| compound | space group | theory | remark | result |
|---|---|---|---|---|
| Ti<sub>2</sub>Mn<sub>4</sub>Pd<sub>2</sub>Au | I4/mmm | r2SCAN | - | largest atom-resolved magnetic moment 3.95 μ_B; saturation magnetisation μ_0M_s 0.00 T; absolute spin polarisation at the Fermi level 0.0 %; energy gain of the FM state over the most stable alternative spin configuration -302 meV per magnetic atom |
| TiTcO<sub>4</sub> | I4<sub>1</sub>md | r2SCAN | - | largest atom-resolved magnetic moment 1.58 μ_B; saturation magnetisation μ_0M_s 0.00 T |
| K<sub>2</sub>Mn<sub>2</sub>CrS<sub>4</sub> | Ibam | r2SCAN+rVV10 | - | largest atom-resolved magnetic moment 3.86 μ_B; saturation magnetisation μ_0M_s 0.00 T; energy gain of the FM state over the most stable alternative spin configuration -355.2 meV per magnetic atom |
| Ta<sub>2</sub>VPt | Ama2 | PBE | - | largest atom-resolved magnetic moment 0.47 μ_B; saturation magnetisation μ_0M_s 0.10 T; absolute spin polarisation at the Fermi level 31 %; energy gain of the FM state over the most stable alternative spin configuration 2 meV per magnetic atom |
| Cs<sub>2</sub>NiFeO<sub>4</sub> | I-4 | r2SCAN+rVV10 | - | largest atom-resolved magnetic moment 3.33 μ_B; saturation magnetisation μ_0M_s 0.17 T; energy gain of the FM state over the most stable alternative spin configuration -513 meV per magnetic atom |
| Sr<sub>2</sub>Ag(PO<sub>4</sub>)<sub>2</sub> | C2/m | r2SCAN | - | largest atom-resolved magnetic moment 0.44 μ_B; saturation magnetisation μ_0M_s 0.00 T; energy gain of the FM state over the most stable alternative spin configuration -45 meV per magnetic atom |
| Rb<sub>2</sub>CrF<sub>4</sub> | P2<sub>1</sub>/c | r2SCAN+U+rVV10 | the magnetic order is undecided | largest atom-resolved magnetic moment 3.03 μ_B; saturation magnetisation μ_0M_s 0.36 T; energy gain of the FM state over the most stable alternative spin configuration 0.0 meV per magnetic atom |
| Li<sub>2</sub>Mn<sub>2</sub>OSe<sub>2</sub> | I4/mmm | r2SCAN+rVV10 | - | largest atom-resolved magnetic moment 3.94 μ_B; saturation magnetisation μ_0M_s 0.00 T; energy gain of the FM state over the most stable alternative spin configuration -163.9 meV per magnetic atom |
| FeVOF<sub>5</sub> | P2<sub>1</sub> | PBE | - | largest atom-resolved magnetic moment 3.67 μ_B; saturation magnetisation μ_0M_s 0.41 T; absolute spin polarisation at the Fermi level 100 %; energy gain of the FM state over the most stable alternative spin configuration 44 meV per magnetic atom |
| Y<sub>2</sub>Mn<sub>3</sub>P<sub>2</sub>O<sub>2</sub> | Cmcm | r2SCAN+rVV10 | - | largest atom-resolved magnetic moment 3.57 μ_B; saturation magnetisation μ_0M_s 0.01 T; absolute spin polarisation at the Fermi level 66 % |
| CsVMoCl6 | No. 156 | r2SCAN+U+rVV10 | - | largest atom-resolved magnetic moment 2.51 μ_B; saturation magnetisation μ_0M_s 0.25 T |
| BaFe4S5 | C2/m | r2SCAN | - | largest atom-resolved magnetic moment 3.16 μ_B; saturation magnetisation μ_0M_s 0.00 T; energy gain of the FM state over the most stable alternative spin configuration -167.6 meV per magnetic atom |
| La3Cr2Ta2O12 | P1 | PBE | - | largest atom-resolved magnetic moment 2.11 μ_B; saturation magnetisation μ_0M_s 0.24 T; absolute spin polarisation at the Fermi level 100 %; energy gain of the FM state over the most stable alternative spin configuration 15 meV per magnetic atom |
| K<sub>2</sub>ReI<sub>6</sub> | P4/mnc | r2SCAN+rVV10 | - | largest atom-resolved magnetic moment 2.12 μ_B; saturation magnetisation μ_0M_s 0.00 T; energy gain of the FM state over the most stable alternative spin configuration -16 meV per magnetic atom |
| UHTe | P4/nmm | PBE | - | largest atom-resolved magnetic moment 2.07 μ_B; saturation magnetisation μ_0M_s 0.59 T; absolute spin polarisation at the Fermi level 97 %; energy gain of the FM state over the most stable alternative spin configuration 14 meV per magnetic atom |
| YMnPt | P-62m | r2SCAN | - | largest atom-resolved magnetic moment 4.10 μ_B; saturation magnetisation μ_0M_s 0.00 T; absolute spin polarisation at the Fermi level 0.0 %; energy gain of the FM state over the most stable alternative spin configuration -63 meV per magnetic atom |